Formula; Symmetry; System; Theory; V/N [Å³ per atom]
GeBiSbS4; R3m, no. 160; -; r2SCAN+rVV10; 24
ordered ZnSe0.5S0.25Te0.25; Pm, no. 6; -1.5% biaxial strain in the (010) plane; PET-MAD-S 1.6 (machine-learned potential); 23
SnS2; P42/mnm; -; DFT-LDA; 23
ordered Sn0.5Si0.5O2; Cmmm, no. 65; -1% biaxial strain in the (001) plane; SevenNet-0 (machine-learned potential); 10
ordered Sn0.4Ge0.2Si0.4; Imm2, no. 44; +2.4% uniaxial strain along [100]; r²SCAN; 26
ordered Sn0.125Si0.875; P-43m, no. 215; -; GGA-PBEsol; 22
Ge3Sc2Se3Te3; C2/m; -; GGA-PBE; 26
ordered Mg0.25Cd0.5Zn0.25Se; Amm2, no. 38; -2.4% uniaxial strain along [100]; PET-OMAD-S+D3(BJ) (machine-learned potential); 25